Simulation summary

We ran r2SCAN meta-GGA on a Si vacancy with 2 N in place of 2 C beside it near the interface of nitrided SiO2 on the polar faces of 4H-SiC (3.2 Å deep on the 4H-SiC side of interface 1, nitrided SiO2/Si-face 4H-SiC(0001)) (remark: one site in one model; a broken-symmetry spin state; the same calculation in HSE06 missed its lab check) and found that its Fermi level above the 4H-SiC VBM at which charge states 0 and -1 have equal formation energy is 1.14 eV.